First-principles data

DFT (r2SCAN) run on B-type scandium sesquioxide (C2/m), neutral point defect Va_O (site 1 of 5), Sc-rich case, periodic cell with 45 atoms finished: E_f = 0.32 eV
DFT (PBEsol) run on AlGaBAs3 (C2221), point defect Si_B, 1-in-4 replacement finished: calculated largest energy gap near the Fermi level = 0.810 eV, calculated HOMO-LUMO energy gap ΔE_HL = 0.000 eV
DFT-LDA run on NbS2Cl2 (C2/m), 2D sheet, 2 monolayers finished: IP = 5.73 eV
MACE-MPA-0 (machine-learned potential) run on YScInAlO6 (R3) finished: G_H = 72.21 GPa, isotropic Young's modulus in the Voigt–Reuss–Hill (VRH) scheme = 189.5 GPa, C11 = 292.5 GPa, C12 = 146.3 GPa, C13 = 101.1 GPa, C33 = 245.7 GPa